{"formula": "CoNiGeSi(100) surface", "sg": "P21", "case": "9.1 Å thick layer", "xc": "DFT-PBE", "average nearest-neighbor distance [Å]": 2.339, "film thickness (nucleus to nucleus) [Å]": 7.894, "minimum nearest-neighbour distance [Å]": 2.289}
{"formula": "t-ZrO2(100) surface", "case": "7.2 Å thick layer", "xc": "DFT-PBEsol", "VBM depth below vacuum [eV]": 5.90}
{"formula": "Zr3S4Se2", "sg": "C2/m", "case": "free-standing 2D crystal, 1L", "xc": "PBE+D3(BJ)", "hole effective mass mh* harmonically averaged over directions [mₑ]": 0.216}
{"formula": "Ni3Sn", "sg": "Pmmn", "case": "(100) surface, 4.2 Å film", "xc": "DFT-PBE", "remark": "doubtful: it includes the strain energy of another functional's geometry", "specific surface energy [J m-2]": 1.18}
{"formula": "YSc2In2N5", "sg": "Imm2", "case": "C substituting for N (site 1 of 5), 1 in 15", "xc": "MACE-MPA-0 (machine-learned potential)", "ΔE_sub [eV]": 2.65}
{"formula": "SnSSe", "case": "free-standing 2D crystal", "xc": "DFT-PBE", "VBM depth below vacuum [eV]": 6.21}
{"formula": "HfNbCN", "sg": "R3m", "xc": "DFT-PBEsol", "near-Fermi-level density of states (DOS, window half-width ≈ 0.2 eV) [states/eV per atom]": 0.325, "Fermi-surface average of vF [10⁵ m/s]": 6.775}
{"formula": "Nb", "observed": "bulk modulus = 170.3 GPa (bcc, polycrystal, 298 K)", "xc": "PET-MAD-S 1.6 (machine-learned potential)", "bulk modulus K [GPa]": 107}